Calculated properties

α-cristobalite SiO2(101) with 4.9 Q³ silanols/nm², N atom (in C12H30HfN3; bonded to 2 C and Hf; one of 3 alike) of the adsorbed product of the step O-H* + Hf(NEt2)4 → O-Hf(NEt2)3* + HNEt2, coverage 0.61 per nm²; r2SCAN on r2SCAN+rVV10 geometries (remark: the product may have lower forms); Bader charge on N in the ground state: -1.29 e; final-state partial charge on N from Bader analysis, including the charge of the core hole: -1.20 e; Bader electron gain ΔN of the adsorbate in response to core ionization (overestimates the transferred charge): 0.12; range of initial-state N 1s core-level shifts among like atoms (max − min): 0.31 eV
the gas-phase ligand exchange RuOF4 + Al(CH3)3 → RuO(CH3)F3 + Al(CH3)2F; PBE0-D3(BJ)//ωB97X-D3(BJ) (remark: not checked against measurements); reaction enthalpy ΔHr (298 K): -232.3 kJ mol⁻¹
reaction Ir(acac)2* → Ir(CH3C(O)CHC(CH2)O)(acac)* + H* on Si-terminated IrSi(011) (axes b < a < c), acac: acetylacetonate; optB88-vdW//rev-vdW-DF2 (remark: the same calculation in rev-vdW-DF2 missed its lab check); intrinsic activation energy of the surface step, from the adsorbed reactant: 0.65 eV
gas-phase dissociation SiMeBr → SiMe + Br; CCSD(T)//ωB97X-D3(BJ) (remark: not checked against measurements); 0 K bond dissociation energy: 3.80 eV
wz-GaN:Zn,W with 25% Zn and 8.33% W as percentages of all cation sites, stress-free, one quasi-random Ga32Zn12W4N48 cell; r2SCAN+rVV10 (remark: the gap is narrow, which makes responses unsure); mean Born effective charge of N, ⊥ c: -2.61 e; mean BEC of N along c: -2.78 e
α-PbO2-type TiO2 with 2 Sc for Ti and 1 O vacancy in 8 formula units, lowest arrangement found, stress-free; DFT (PBEsol) (remark: the same calculation in r2SCAN+rVV10 missed its lab check; the α-PbO2-type cell is partly reconstructed; these methods wrongly put other TiO2 phases below rutile; the α-PbO2-type cell's phonons weren't tested); energy relative to rutile: -14.4 meV per formula unit
gas-phase reaction PH3 → PH2 + H; PBE0-D3(BJ); BDE_298: 332.5 kJ mol⁻¹; reaction entropy at a temperature of 298 K and a pressure of 1 bar: 117 J/(mol K)
loss of H⁺ from [Ni(H3SiO4)(H2O)5]⁺ to give [Ni(H3SiO4)(OH)(H2O)4] in water, ligand, in any protonation state: silicate; LC-ωPBE-D3(BJ)/SMD//B3LYP-D4 with no outer waters and a literature proton hydration energy (remark: the same calculation in ωB97M-V/SMD missed its lab check; the method's mean absolute error on like measurements is 4.1 log units); acid dissociation constant (pKa) at 25 °C: 11.7
superlattice of alternating (110) layers of perovskite SrTiO3 and BaTiO3, 1 and 3 cation planes in turn, stress-free, space group Pm, pseudocubic axes a ≤ b; DFT (LDA) (remark: the same calculation in PBEsol on the r2SCAN+rVV10 structure missed its lab check); a-axis high-frequency permittivity ε∞: 6.30; relative permittivity at optical frequencies for E ∥ b: 6.30; clamped-ion dielectric constant in the c direction: 6.38
Pd2Al3 (P-3m1), disorder due to antisite defects, long-range order parameter 0.75, where 1 is ordered and 0 random; r2SCAN on PBEsol geometries; approximate percentage of the projected density of states at EF on Al atoms: 22 %; approximate percentage of the projected density of states at EF on Pd atoms: 78 %
dissociative attachment of a free electron to WF4Cl2 (gas phase, products WF4Cl⁻ and Cl); ωB97M-V//ωB97X-D3(BJ) (remark: not checked against measurements; far from the other functionals); thermochemical onset at 0 K: 0.07 eV
freestanding (001)-oriented monoclinic HfO2 (P21/c) thin film with a thickness of 6 cation layers, 2×1 cell, bare, doped with 1 Al for Hf and 1 interstitial H per 53 Å² cell, dopants in the second cation layer; one-shot HSE06 on r2SCAN+rVV10 orbitals and geometries (remark: the same calculation in r2SCAN+rVV10 missed its lab check); dopant site energy relative to the mid-film position (negative = more stable): -0.274 eV per Al